Task: estimate the r2SCAN+rVV10 result for a free-standing (101) film of 6 cation layers cut from tetragonal (P42/nmc) HfO2 (indexed on a 3.6 × 3.6 × 5.2 Å cell, bare, doped with 1 Zr for Hf per 45 Å² cell, dopants in the outermost cation layer) (remark: not checked against measurements; the doped film is only metastable).
Answer: average effective coordination number of Zr 6.0, mean Zr–ligand bond length 2.164 Å, average net Bader charge per Zr atom 2.68 e and mean change of the bond vectors well away from the dopants 0.00 Å